HSE06 (partly with r2SCAN force constants) + T-matrix and Boltzmann transport run on Ga1 In1 O4 Zn1 [R3m], Co-for-Ga substitution (CoGa), ordered structure, neutral defect, 2 unpaired electrons, directionally averaged (remark: the same calculation in r2SCAN missed its lab check; leaves out scattering by the defect's spin or reorientation; the real, disordered material conducts heat much less well) finished: defect concentration n_d that lowers κ_L by 10% at room temperature = 8.1e+20 per cm³